PBEsol predicts that TiNiSi4 (R-3m, #166) has a volume per atom of 14 Å³/atom.
LDA gives V2Sn2S6TeSe (P3m1) a calculated bandgap of 0.0 eV.
r²SCAN predicts that a neutral O vacancy (V(O)) in tetragonal γ-lithium aluminium oxide (32-atom cell, from the pure elements) (remark: doubtful: it includes the strain energy of another functional's geometry) has an E_form of 6.9 eV.
PET-MAD-S 1.6 (machine-learned potential) gives CaAlAs (P3m1) a K0 of 50 GPa.
LDA+SOC gives a sheet of 2H-stannic sulfide (P-3m1, #164) (4 layers) a VBM depth below vacuum of 6.8 eV. In experiments on SnS2 (P-3m1), the ionisation energy is 6.44 eV (single crystal, 300 K, slight surface contamination, possible band bending, XPS).
PBEsol predicts that BaNi2Bi2O8 (R-3, #148) has a volume per atom of 16 Å³/atom.
MACE-MPA-0 (machine-learned potential) gives a neutral Ge vacancy (V(Ge)) in SnGeO2 (P4/nmm, #129) (32-atom cell, from the pure elements) (remark: doubtful: it includes the strain energy of another functional's geometry) an E_form of 1.3 eV.
SevenNet-0 (machine-learned potential) predicts that In2SbP (P3m1, #156) has a volume per atom of 31 Å³/atom.